MgHgBr4 (P-4m2), on the lattice of MgHgCl4
functional: r2SCAN+D3(BJ)
theoretical bandgap: 2.34 eV

8H-SiC
functional: PBE+D2
theoretical bandgap: 1.79 eV
expt.: band gap 2.86 eV (8H, indirect, exciton gap)

In2NSb (P3m1), on the lattice of In2NAs
functional: PBE
theoretical bandgap: 0.00 eV

LiPN2 (I-42d)
functional: HSE06@PBE
theoretical bandgap: 5.11 eV

WSeTe, sheet, -2.4% biaxial strain in its plane
functional: r2SCAN+rVV10
theoretical bandgap: 1.48 eV

TiSrO3 (Imma)
functional: HSE03
theoretical bandgap: 3.15 eV
expt.: TiSrO3 (perovskite): band gap 3.2 eV (indirect, approximate)

BaZrO2I2 (P4mm)
functional: PBE
theoretical bandgap: 1.06 eV

LaB6 (Pm-3m), +0.75% uniaxial strain along [001]
functional: PBEsol+D3(BJ)
theoretical bandgap: 0.00 eV

GaTlSeTe (Fmmm), +1% uniaxial strain along [100]
functional: PBE
theoretical bandgap: 0.46 eV

InS, atomically thin sheet, on the lattice of InSe
functional: PBEsol
theoretical bandgap: 1.22 eV

Cu2PbS2 (I4/mmm)
functional: AM05
theoretical bandgap: 0.00 eV

Sc2O2Se (I4/mmm), at 5 GPa
functional: PBE
theoretical bandgap: 1.24 eV